Computed values

[r²SCAN] Rb2KAt3 in P-3m1, no. 164: length of lattice vector a = 5.284 Å, lattice parameter c = 12.97 Å
[r²SCAN] InBiTe in Pnma, no. 62, Sb atom occupying a Te lattice site, 1 in 8: length of lattice vector a = 17.29 Å, b = 4.441 Å, lattice parameter c = 5.622 Å, doped-site bond distance d_avg, averaged over the 3 nearest neighbours = 2.836 Å, volumetric strain based on volume per atom = -0.945 %
[r²SCAN] ordered BeGeP0.5As1.5 in C2, no. 5, Sn atom occupying a Ge lattice site, 1 in 8: length of lattice vector a = 12.04 Å, b = 5.382 Å, lattice parameter c = 5.375 Å, doped-site bond distance d_avg, averaged over the 4 nearest neighbours = 2.545 Å, volumetric strain based on volume per atom = 1.623 %
[r²SCAN] Ru3Ir in P63/mmc, no. 194: length of lattice vector a = 5.425 Å, lattice parameter c = 4.287 Å, theoretical density = 15.06 g cm⁻³, ⟨dNN⟩ = 2.652 Å, shortest interatomic distance = 2.649 Å
[r²SCAN] Pt3Ag in I4/mmm, no. 139, Zn atom occupying an Ag lattice site, 1 in 8: length of lattice vector a = 3.956 Å, lattice parameter c = 7.945 Å, doped-site bond distance d_avg, averaged over the 12 nearest neighbours = 2.757 Å, volumetric strain based on volume per atom = -0.651 %
[r²SCAN] Sc4Pt2AgZn in R-3m, no. 166: length of lattice vector a = 4.690 Å, lattice parameter c = 23.02 Å, theoretical density = 8.444 g cm⁻³, ⟨dNN⟩ = 2.843 Å, shortest interatomic distance = 2.828 Å
[r²SCAN] TaPd in P4/nmm, no. 129, Mo atom occupying a Pd lattice site, 1 in 16: length of lattice vector a = 3.275 Å, lattice parameter c = 6.128 Å, doped-site bond distance d_avg, averaged over the 14 nearest neighbours = 2.949 Å, volumetric strain based on volume per atom = 0.281 %
[r²SCAN] Cu2HgSiSe2Te2 in Fmm2, no. 42: length of lattice vector a = 8.436 Å, b = 8.491 Å, lattice parameter c = 11.29 Å
[r²SCAN] Sn5Ge3Si4 in P3m1: length of lattice vector a = 4.181 Å, lattice parameter c = 21.03 Å
[GGA-PBEsol] Heusler Co2MnGa in Fm-3m, As substituting for Mn, 12.5% As: length of lattice vector a = 5.649 Å, doped-site bond distance d_avg, averaged over the 8 nearest neighbours = 2.397 Å, volumetric strain based on volume per atom = 0.835 %
[r²SCAN] YPdZn4 in F-43m: length of lattice vector a = 7.292 Å
[r²SCAN] ordered HgSe0.5Te0.5 in R3m, no. 160, Cd atom occupying a Hg lattice site (next to 4 Te), 1 in 16: length of lattice vector a = 4.514 Å, lattice parameter c = 44.15 Å, doped-site bond distance d_avg, averaged over the 4 nearest neighbours = 2.810 Å, volumetric strain based on volume per atom = -0.026 %
[r²SCAN] Sr3RhN3 in P63/m, no. 176, Ga atom occupying a Rh lattice site, 1 in 4: length of lattice vector a = 7.637 Å, lattice parameter c = 5.333 Å, doped-site bond distance d_avg, averaged over the 3 nearest neighbours = 1.905 Å, volumetric strain based on volume per atom = -0.064 %
[r²SCAN] Cd7ZnS8 in Amm2, Se substituting for S (site 1 of 6), 1 in 16: length of lattice vector a = 4.114 Å, b = 8.248 Å, lattice parameter c = 23.36 Å, doped-site bond distance d_avg, averaged over the 4 nearest neighbours = 2.626 Å, volumetric strain based on volume per atom = 0.800 %
[GGA-PBEsol] Ni3CuAl3 in R3m, no. 160: length of lattice vector a = 2.670 Å, lattice parameter c = 42.20 Å, theoretical density = 6.127 g cm⁻³, ⟨dNN⟩ = 2.468 Å, shortest interatomic distance = 2.408 Å
[r²SCAN] In (indium) in P4132, no. 213: length of lattice vector a = 8.156 Å, theoretical density = 7.029 g cm⁻³, ⟨dNN⟩ = 3.199 Å, shortest interatomic distance = 3.199 Å; vs measured: In (I4/mmm): density 7.28 g/cm³ (298 K, from structural data)
[r²SCAN] YSiO in R-3m, no. 166: length of lattice vector a = 3.783 Å, lattice parameter c = 25.01 Å
[GGA-PBEsol] Mn2GeO4 (manganese orthogermanate), (010)-oriented film, about 14 Å thick (remark: not the ground state): length of lattice vector a = 2.949 Å, b = 5.237 Å, ⟨dNN⟩ = 1.946 Å, thickness d from the bottommost to the topmost atom = 12.59 Å
[r²SCAN] Cu2SnTe3 in Cm, Si substituting for Sn, 1 in 5: length of lattice vector a = 7.437 Å, b = 12.89 Å, lattice parameter c = 4.338 Å, doped-site bond distance d_avg, averaged over the 4 nearest neighbours = 2.590 Å, volumetric strain based on volume per atom = -1.930 %
[r²SCAN] Sc2NiCu6 in C2/m, no. 12: length of lattice vector a = 11.73 Å, b = 3.635 Å, lattice parameter c = 6.022 Å, theoretical density = 7.306 g cm⁻³, ⟨dNN⟩ = 2.548 Å, lattice parameter β (conventional cell) = 110.2 degrees
[r²SCAN] CuBS2 in I-42d, no. 122, Ag atom occupying a Cu lattice site, 1 in 10: length of lattice vector a = 5.031 Å, lattice parameter c = 9.023 Å, doped-site bond distance d_avg, averaged over the 4 nearest neighbours = 2.427 Å, volumetric strain based on volume per atom = 1.529 %
[r²SCAN] La2MoO6 in I41/acd, no. 142, Co atom occupying a Mo lattice site, 1 in 4: length of lattice vector a = 5.808 Å, lattice parameter c = 31.83 Å, doped-site bond distance d_avg, averaged over the 4 nearest neighbours = 1.684 Å, volumetric strain based on volume per atom = -0.615 %
[r²SCAN] TaRuP in Pnma, Ir substituting for Ru, 1 in 8: length of lattice vector a = 6.306 Å, b = 3.709 Å, lattice parameter c = 7.173 Å, doped-site bond distance d_avg, averaged over the 4 nearest neighbours = 2.408 Å, volumetric strain based on volume per atom = 0.192 %
[r²SCAN] RhSn2 in Fm-3m, no. 225: length of lattice vector a = 6.346 Å, theoretical density = 8.847 g cm⁻³, ⟨dNN⟩ = 2.748 Å, shortest interatomic distance = 2.748 Å; vs measured: RhSn2 (CoGe2 type): density 9.39 g/cm³ (low-temperature form)
[r²SCAN] ordered Ge3.5Si1.5C3 in Cm, no. 8, P atom occupying a C lattice site (site 1 of 6), 8.33% P: length of lattice vector a = 15.35 Å, b = 3.381 Å, lattice parameter c = 11.11 Å, doped-site bond distance d_avg, averaged over the 4 nearest neighbours = 2.383 Å, volumetric strain based on volume per atom = 4.104 %
[r²SCAN] AuAgCu2 in P4/mmm, no. 123: length of lattice vector a = 4.003 Å, lattice parameter c = 3.613 Å
[HSE] ordered Sc0.25Al0.75N in Amm2, no. 38, As atom occupying a N lattice site (next to 4 Al), 1 in 32: length of lattice vector a = 3.195 Å, b = 6.441 Å, lattice parameter c = 9.062 Å, doped-site bond distance d_avg, averaged over the 4 nearest neighbours = 2.323 Å, volumetric strain based on volume per atom = 2.437 %
[HSE] Cu2SiS3 in Cmc21, no. 36, Br atom occupying a S lattice site (next to 3 Cu and 1 Si), 1 in 18: length of lattice vector a = 11.05 Å, b = 6.434 Å, lattice parameter c = 6.164 Å, doped-site bond distance d_avg, averaged over the 4 nearest neighbours = 2.637 Å, volumetric strain based on volume per atom = 2.187 %
[r²SCAN] TiW6 in R-3, no. 148: length of lattice vector a = 11.81 Å, lattice parameter c = 2.766 Å, theoretical density = 17.15 g cm⁻³, ⟨dNN⟩ = 2.734 Å, shortest interatomic distance = 2.733 Å
[r²SCAN] Sr2Rh4AgSn3 in P-4m2: length of lattice vector a = 4.466 Å, lattice parameter c = 10.92 Å
[r²SCAN] ordered Si0.5Ge0.5 in P21/m, no. 11, Ga atom occupying a Si lattice site (next to 1 Ge and 3 Si), 1 in 16: length of lattice vector a = 5.550 Å, b = 3.933 Å, lattice parameter c = 7.851 Å, doped-site bond distance d_avg, averaged over the 4 nearest neighbours = 2.404 Å, volumetric strain based on volume per atom = 0.417 %
[r²SCAN] InBiO4 in Cmmm, N substituting for O (next to 2 Bi and 1 In), 1 in 16: length of lattice vector a = 6.816 Å, b = 7.104 Å, lattice parameter c = 3.350 Å, doped-site bond distance d_avg, averaged over the 3 nearest neighbours = 2.221 Å, volumetric strain based on volume per atom = 1.110 %